Computed values

## RP-structured Sr3Hf2O7, (001) film at +2% biaxial strain, space group Cmc21, the ideal Ruddlesden-Popper cell's axes a ≤ b
r2SCAN+rVV10 results
remark: not checked against measurements
mean polar displacement of Hf along a: 0.018 Å
mean polar displacement of Hf along b: 0.018 Å
mean polar displacement of Hf along c: 0.000 Å

## perovskite SrHfO3 with 1 Ga for Hf and 1 F for O in 8 formula units, lowest arrangement found, stress-free, space group P1, pseudocubic axes a ≤ b ≤ c
r2SCAN+rVV10 results
remark: not checked against measurements; includes local shifts around the defects
mean polar displacement of Hf along a: 0.001 Å
mean polar displacement of Hf along b: 0.004 Å
mean polar displacement of Hf along c: 0.021 Å
ionic polarization from formal charges: 1.2 μC/cm²

## perovskite PbHfO3, stress-free, space group R3c, pseudocubic axes a ≤ b ≤ c
DFT-LDA results
remark: not checked against measurements
mean polar displacement of Hf along a: 0.101 Å
mean polar displacement of Hf along b: 0.101 Å
mean polar displacement of Hf along c: 0.101 Å

## perovskite SrHfO3 with 1 Al for Hf and 1 interstitial H in 8 formula units, lowest arrangement found, stress-free, space group P1, pseudocubic axes a ≤ b ≤ c
DFT (PBEsol) results
remark: not checked against measurements; includes local shifts around the defects
mean polar displacement of Hf along a: 0.006 Å
mean polar displacement of Hf along b: 0.002 Å
mean polar displacement of Hf along c: 0.005 Å

## SrHfO3 perovskite (1 Hf_Sr + 1 Sr vacancy per 8 f.u.), lowest arrangement found, stress-free, space group Pmm2, pseudocubic axes a ≤ b ≤ c
r2SCAN+rVV10 results
remark: not checked against measurements; includes local shifts around the defects
mean polar displacement of Hf along a: 0.000 Å
mean polar displacement of Hf along b: 0.000 Å
mean polar displacement of Hf along c: 0.098 Å
ionic polarization from formal charges: 11.7 μC/cm²

## Y/F co-doped SrHfO3 perovskite (1 Y replacing Hf and 1 F replacing O per 8 f.u.), most favorable arrangement found, cell and ions relaxed, space group P1, referred to pseudo-cubic axes a ≤ b ≤ c
DFT-LDA results
remark: not checked against measurements; includes local shifts around the defects
mean polar displacement of Hf along a: 0.013 Å
mean polar displacement of Hf along b: 0.001 Å
mean polar displacement of Hf along c: 0.006 Å
ionic polarization from formal charges: 1.3 μC/cm²

## Sc/F co-doped SrHfO3 perovskite (1 Sc replacing Hf and 1 F replacing O per 8 f.u.), most favorable arrangement found, cell and ions relaxed, space group P1, referred to pseudo-cubic axes a ≤ b ≤ c
DFT-LDA results
remark: not checked against measurements; includes local shifts around the defects
mean polar displacement of Hf along a: 0.019 Å
mean polar displacement of Hf along b: 0.001 Å
mean polar displacement of Hf along c: 0.005 Å
ionic polarization from formal charges: 1.6 μC/cm²

## RP-structured Ca3Hf2O7, (001) film at 0% biaxial strain, space group Cmc21, the ideal Ruddlesden-Popper cell's axes a ≤ b
DFT (PBEsol) results
remark: not checked against measurements
mean polar displacement of Hf along a: 0.037 Å
mean polar displacement of Hf along b: 0.037 Å
mean polar displacement of Hf along c: 0.000 Å
ionic polarization from formal charges: 13.2 μC/cm²

## perovskite SrHfO3:Mg (1 Mg_Sr per 8 f.u.), stress-free, space group Pm, pseudocubic axes a ≤ b ≤ c
DFT (PBEsol) results
remark: not checked against measurements; includes local shifts around the defects
mean polar displacement of Hf along a: 0.026 Å
mean polar displacement of Hf along b: 0.000 Å
mean polar displacement of Hf along c: 0.052 Å
ionic polarization from formal charges: 13.9 μC/cm²

## perovskite-type SrHfO3 co-doped on the O sublattice with 1 N and 1 F per 8 formula units, most favorable arrangement found, cell and ions relaxed, space group P1, referred to pseudo-cubic axes a ≤ b ≤ c
DFT-LDA results
remark: not checked against measurements; includes local shifts around the defects
mean polar displacement of Hf along a: 0.009 Å
mean polar displacement of Hf along b: 0.008 Å
mean polar displacement of Hf along c: 0.001 Å
ionic polarization from formal charges: 1.6 μC/cm²